DFT results

compound	symmetry	case	theory	result
YBi2O4Cl	P4/mmm	gap: HSE06, wavelength: 589, thickness: 500	HSE06 (with PBE's spin-orbit coupling added)	computed lowest direct gap minus fundamental gap (SOC included) 0.41 eV
CsRb2LuF6	P21	-	r2SCAN	ε(0) 7.8